First-principles data

compound, system, functional, remark, ¹⁷O A-tensor eigenvalue of smallest magnitude [MHz], principal component of A(¹⁷O) with the second-largest magnitude [MHz], ¹⁷O principal hyperfine coupling constant (largest in magnitude) [MHz], A_iso^core(¹⁷O) [MHz]
alpha-quartz SiO₂, "O-site vacancy neighboring a C-for-Si substitution, charge +1, spin 1/2, about C1 symmetry, nucleus: O with 2 Si at 1.62 Å, 1.62 Å from the atom with the most spin, the higher in isotropic coupling's size of 2 such", HSE06 hybrid DFT, this charge is never the stable one, -85.4, -86.5, -111, 4.71